Within PBE, monoclinic Si3SnGe2 (space group Cm) is found to have an energy of mixing from SiGe and SiSn in the Cm structure of 26.32 meV/atom.
monoclinic Si6Sn5Ge (space group Cm) was studied in PBE, where its energy of mixing from SiGe and SiSn in the Cm structure equals -8.646 meV/atom.